First-principles data

rhombohedral InBi2LiO6 (R3) was studied in DFT-r2SCAN, where its volume per atom equals 13.5 Å3/atom.
orthorhombic AgLaSrTe2Se (Cmcm) was studied in r²SCAN+rVV10, where its volume per atom equals 30.4 Å3/atom.
Within r²SCAN+U, MnSnWO6 (P-31c) is found to have a volume per atom of 12.1 Å3/atom.
rhombohedral Ce3CaRb3S8 (R-3m) was studied in r²SCAN+rVV10, where its volume per atom equals 29.9 Å3/atom.
tetragonal Mg5LaCa2 (I4/mmm) was studied in DFT-r2SCAN, where its volume per atom equals 28.9 Å3/atom.
Within DFT-r2SCAN, Ca2YPd2 (P4/mbm) is found to have a volume per atom of 24.8 Å3/atom.
Within DFT-r2SCAN, tetragonal Ru2La5Sb (I4/mcm) is found to have a volume per atom of 28.6 Å3/atom.
tetragonal AlCeGeO (P4/nmm) was studied in DFT-r2SCAN, where its volume per atom equals 18.9 Å3/atom.
Within r²SCAN+rVV10, monoclinic Y4Sb2PS (P2/m) is found to have a volume per atom of 25.5 Å3/atom.
Within r²SCAN+U, triclinic Ni3MgLi3O8 (P1) is found to have a volume per atom of 8.9 Å3/atom.
YNbB4 (P6/mmm) was studied in DFT-r2SCAN, where its volume per atom equals 10.4 Å3/atom.
orthorhombic SnAgYSe3 (Cmcm) was studied in DFT-r2SCAN, where its volume per atom equals 24.9 Å3/atom.
tetragonal Pd9Ta2Mg (P4/mmm) was studied in DFT-r2SCAN, where its volume per atom equals 15.2 Å3/atom.
orthorhombic Al5Cu5Sr2 (Pmmm) was studied in DFT-r2SCAN, where its volume per atom equals 17.5 Å3/atom.
Within r²SCAN+U, monoclinic Cs2VOF4·H2O (C2/c) is found to have a volume per atom of 15.8 Å3/atom.
tetragonal SnIn3Mg4Ba2 (P-4m2) was studied in DFT-r2SCAN, where its volume per atom equals 29.8 Å3/atom.